Ga₂Al₄N₃As₃ (#156), mercury dopant on an aluminum site (next to 4 As), 1/12 substitution / r²SCAN / density of states within about 0.4 eV of the Fermi level 0.111 states/eV per atom
LaZrTe3 (C2/m) / PET-MAD-S 1.6 (machine-learned potential) / energy of formation -1.4 eV per atom
YbF₃, slab model of the (010) surface, thickness ~10 Å, Br replacing the outermost F atoms / N12 (remark: doubtful: the result may owe much to the strain of another method's geometry) / work function 5.1 eV
ordered W₀.₅Mo₀.₅SSe (#12), nanosheet, number of layers: 2 / rVV10 / electron affinity 4.6 eV
β-Si₃N₄ (#176), cadmium dopant on a silicon site, 1/18 substitution / LDA (remark: doubtful: the moment doesn't fit the electron count, so bands are partly filled on this k-mesh) / net spin moment of the cell 1.012 μB / largest spin moment on one atom 0.325 μB
Fe₃Al₂Si₃ (#2), lithium dopant on an aluminum site (15-fold site), 1/8 substitution / r²SCAN (remark: doubtful: the moment doesn't fit the electron count, so bands are partly filled on this k-mesh) / net spin moment of the cell 1.704 μB / largest spin moment on one atom 1.110 μB
UPb2TeO8 (P21/c), neutral Te-on-Pb antisite, 24-atom cell / PBEsol / mean outward shift of the defect site's first shell of neighbours 0.051 Å / largest shift of a host atom 0.517 Å
Mg₆Pd₂Cu (#164), iron dopant on a copper site, 1/4 substitution / PBEsol+SOC / density of states within about 0.4 eV of the Fermi level 0.425 states/eV per atom / net spin moment of the cell 2.32 μB / largest spin moment on one atom 2.478 μB / largest orbital moment on one atom, in size 0.170 μB
Al₂SeSTe (#9) / r²SCAN (remark: doubtful) / hole mass (harmonic mean over directions) 1.693 m_e
ordered AlAs₀.₂₅Sb₀.₇₅ (#156) / PBEsol+D3(BJ) (remark: doubtful: the gap is so narrow that the bands may be inverted) / hole mass (harmonic mean over directions) 0.209 m_e
ordered MoS₀.₅Te₀.₇₅Se₀.₇₅ (#6) / r²SCAN+rVV10+SOC / mean electron mass 0.65 electron masses
ordered Cd₀.₇₅Zn₀.₂₅S₀.₂₅Se₀.₇₅ (#156) / r²SCAN / lattice constant a 8.383 Å / lattice constant c 13.90 Å
KTaO3 (C2/m), neutral Li interstitial, 30-atom cell, from the pure elements / r²SCAN+rVV10 / defect formation energy 0.5 eV
Al₆C₃N₂ (#166), arsenic dopant on an aluminum site (next to 3 C), 1/18 substitution / HSE06 / theoretical gap between filled and empty levels 0.000 eV / largest spin moment on one atom 0.000 μB
Hf4ZrSTe9 (Cm), sheet, 1 layer / r²SCAN+D3(BJ) / mean distance to the nearest neighbour 2.813 Å / height between the outermost atoms 3.751 Å / lattice constant a 3.950 Å / lattice constant b 34.22 Å
Ni₉InSn₂ (#123), neutral missing indium atom, 48-site supercell, all Δμ = 0 relative to the elemental phases / r²SCAN / defect formation energy 2.7 eV
Nb₃WMo₂Co₇ (#160), vanadium dopant on a molybdenum site (8-fold site), 1/8 substitution / r²SCAN (remark: doubtful: the average over energy may be far from the value at the Fermi level itself, and can even change the other way) / density of states within about 0.4 eV of the Fermi level 1.176 states/eV per atom
ordered Ga₀.₇₅Al₀.₂₅Sb₀.₅As₀.₅ (#38) / MACE-MPA-0 (machine-learned potential) / energy of formation -0.3 eV per atom
ordered W₀.₇₅Mo₀.₂₅Ge₀.₅Si₁.₅ (#6), neutral missing silicon atom (next to 4 Ge, 1 Mo, 1 Si and 4 W), 24-site supercell, all Δμ = 0 relative to the elemental phases / rev-vdW-DF2 (remark: doubtful: it includes the strain energy of another functional's geometry) / defect formation energy 1.9 eV
As4Se3SBr4 (Cm) / BEEF-vdW / hole mass (harmonic mean over directions) 1.408 m_e / energy of mixing from AsSBr and AsSeBr in the P21/m structure 1.308 meV/atom
Fr₃Cu₃As₂ (#166), sulfur dopant on an arsenic site, 1/8 substitution / LDA (remark: doubtful: it includes the strain energy of another functional's geometry) / substitution energy -0.8 eV
ilmenite CdSnO₃ (#148), neutral cadmium interstitial, 40-site supercell, all Δμ = 0 relative to the elemental phases / AM05 (remark: doubtful: it includes the strain energy of another functional's geometry) / defect formation energy 2.8 eV
Co₂Pt₄CuAl (#8) / EAM (force field) / volume 13 Å³ per atom
TiMoSe₃Te (#156) / r²SCAN+rVV10 / lattice constant a 3.456 Å / lattice constant c 13.11 Å
SrMgZnGa₂ (#119), aluminum dopant on a gallium site, 10% Al substitution / HSE06 / density of states within about 0.4 eV of the Fermi level 0.367 states/eV per atom
(1 0 0) PtAl₃ surface (#62), 3.4 Å thick / HSE12s / density of states within about 0.2 eV of the Fermi level 0.391 states/eV per atom
(1 0 0) Ir₃RhAl₄ surface (#139), 6.3 Å thick / HSE06 (remark: doubtful: it includes the strain energy of another functional's geometry) / surface energy 2.3 J/m²
Y₂Mo₂Ge₂C (#12) / r²SCAN / shortest distance between two atoms 2.002 Å
(1 0 0) CsRbPdSe₂ surface (#44), 11.5 Å thick / HSE06 / theoretical band gap 0.6 eV
NbSn2S6, neutral Sn vacancy in a sheet, 36-atom cell, from the pure elements / HSE06 (remark: doubtful: it includes the strain energy of another functional's geometry) / defect formation energy 3.1 eV
NaHSe (#40) / PBEsol / density 2.680 g/cm³ / mean distance to the nearest neighbour 1.970 Å / mean distance from Na to its 4 nearest neighbours 2.934 Å
(0 1 0) YInSe₃ surface (#11), 14.5 Å thick / PET-OMat-S (machine-learned potential) (remark: doubtful: the cells may differ in a second way, such as a distortion that only some of them made, so their differences needn't come from the stated change) / surface energy 0.4 J/m²